{"compound": "orthorhombic SrSnO3(001)/cubic ZnSe(110) interface", "method": "r2SCAN+rVV10 with HSE06 band edges", "valence band offset Ev(SrSnO3) − Ev(ZnSe) [eV]": -2.56, "conduction band offset Ec(SrSnO3) − Ec(ZnSe) [eV]": -1.32}
{"compound": "film of cubic NaCl(110) on cubic CoAl2O4(110), coincidence cell 2", "method": "r2SCAN+rVV10", "work per unit area to separate the interface into two free surfaces [J/m²]": 0.745, "shortest nearest-neighbour distance across the interface [Å]": 2.09, "interfacial dipole [eV]": -2.11}
{"compound": "film of tetragonal TiAl(101) on orthorhombic MoO3(100)", "method": "r2SCAN+rVV10", "shortest nearest-neighbour distance across the interface [Å]": 1.84, "interfacial dipole [eV]": -2.16}
{"compound": "a-AlBN2/GaN heterojunction", "method": "dielectric-dependent PBE0", "remark": "a learned potential made the glass", "theoretical dielectric film band gap (Eg) [eV]": 4.65}
{"compound": "film of fcc Au(111) on chalcopyrite AgAlTe2(101)", "method": "r2SCAN+rVV10", "remark": "this method failed a lab check: work of separation", "work per unit area to separate the interface into two free surfaces [J/m²]": 0.938}
{"compound": "Fm-3m PtIn2(111) on F-43m ZnS(111)B, fit 4", "method": "r2SCAN+rVV10", "shortest nearest-neighbour distance across the interface [Å]": 2.68, "interfacial dipole [eV]": -0.316}
{"compound": "hexagonal WSe2(0001)/rhombohedral Bi2Te2S(0001) interface", "method": "r2SCAN+rVV10 with HSE06 band edges", "valence band offset Ev(WSe2) − Ev(Bi2Te2S) [eV]": 0.336, "conduction band offset Ec(WSe2) − Ec(Bi2Te2S) [eV]": 1.52}
{"compound": "tetragonal CuGaS2(110)/monoclinic Ga2Se3(010) interface", "method": "r2SCAN+rVV10 with HSE06 band edges", "valence band offset Ev(CuGaS2) − Ev(Ga2Se3) [eV]": 0.383, "conduction band offset Ec(CuGaS2) − Ec(Ga2Se3) [eV]": 0.511}
{"compound": "TiO2(112) [I41/amd]/M'-GdTaO4(001) interface, coincidence cell 2", "method": "r2SCAN+rVV10 with HSE06 band edges", "remark": "4f levels left out", "valence band offset Ev(TiO2) − Ev(GdTaO4) [eV]": 0.309, "conduction band offset Ec(TiO2) − Ec(GdTaO4) [eV]": -1.70}
{"compound": "HfRuRh2In2", "space_group": "P4mm", "method": "r²SCAN", "K0 [GPa]": 183}
{"compound": "ZrTaB4", "space_group": "P6/mmm", "system": "(0001) slab", "method": "r²SCAN", "specific surface energy [J/m²]": 3.18}
{"compound": "orthorhombic LiC(011)/InSe(0001) [P63/mmc] interface", "method": "r2SCAN+rVV10 with HSE06 band edges", "valence band offset Ev(LiC) − Ev(InSe) [eV]": -0.417, "conduction band offset Ec(LiC) − Ec(InSe) [eV]": 3.10}